First-principles data

We ran r²SCAN on PtPb₄Se₂Te₃ (space group I4mm) and found that its theoretical energy gap is 0.00 eV.

When C14H10N4O4 (space group P-1) (at 1 GPa) is calculated with DD-r2SCANH, the theoretical energy gap is 6.19 eV.

When PtSr₃ (space group P6₃22) is calculated with HSE, the theoretical energy gap is 0.00 eV.

We ran r²SCAN on AlNi₂PtSc₄ (space group R-3m) (-0.5% equibiaxial strain in (0001)) and found that its theoretical energy gap is 0.00 eV.

We ran r²SCAN on Cu₄CaBaO₆ (space group Pmm2) and found that its theoretical energy gap is 0.00 eV.

When CaH₂O₂ (space group P-3m1) is calculated with rVV10, the theoretical energy gap is 4.00 eV.

We ran HSE on LaAuSb (space group P63/mmc) and found that its theoretical energy gap is 0.00 eV.

When CoRu₃Hf₄ (space group Pmmm) (+0.5% equibiaxial strain in (001)) is calculated with MS0, the theoretical energy gap is 0.00 eV.

When Hf₂Si₃C₅ (space group I-4m2) is calculated with rMS-RPBEl, the theoretical energy gap is 0.00 eV.

When CoNi₄La₂Si₃ (space group P-4m2) (+5.4% [100]/[001] shear strain) is calculated with PBEsol+DMFT, the theoretical energy gap is 0.00 eV.

When Zr₃SrBaO₈ (space group Cm) is calculated with GGA-PBEsol, the theoretical energy gap is 3.82 eV.

When AlRhPtRu (space group F-43m) is calculated with HSE, the theoretical energy gap is 0.00 eV.

When Sc2Ti2O7 (space group Fd-3m) is calculated with DD-r2SCANH, the theoretical energy gap is 4.23 eV.

We ran mBJ on K2MoO4 (space group Fd-3m) and found that its theoretical energy gap is 5.40 eV.

When cubic GeTe (space group Fm-3m) (at 2 GPa) is calculated with PBEsol0 (remark: doubtful), the theoretical energy gap is 0.88 eV. Experimentally, GeTe (amorphous) at ambient pressure has an optical gap of 0.5 eV (300 K, photon energy where absorption coefficient is 100 cm-1, optical absorption).

We ran HSE on CdB₂O₄ (space group Cccm) and found that its theoretical energy gap is 4.91 eV.

When Mg2Ge2BiSb3 (space group C2) is calculated with HSEsol, the theoretical energy gap is 0.55 eV.

We ran HSE on Cu₂C₃S₃ (space group P-1) (at 6 GPa) and found that its theoretical energy gap is 0.00 eV.

We ran HSE on W₄Zn₃MgS₁₆ (space group C2) and found that its theoretical energy gap is 0.84 eV.

We ran HSE06+D3(BJ) on AuAgS₂ (space group C2/m) (remark: doubtful) and found that its theoretical energy gap is 0.35 eV.

When Cu4AlInS6 (space group Cm) (+1% uniaxial strain along [001]) is calculated with HISS, the theoretical energy gap is 0.00 eV.

When Pb₄MgSSe₄ (space group I4/m) (at 6 GPa) is calculated with HSE, the theoretical energy gap is 1.05 eV.

We ran r²SCAN on Zn₆S₂Se₃Te (space group Pm) and found that its theoretical energy gap is 1.47 eV.

We ran OFR2 on Fe₃Si₂ (space group R-3m) (-0.75% equibiaxial strain in (0001)) and found that its theoretical energy gap is 0.00 eV.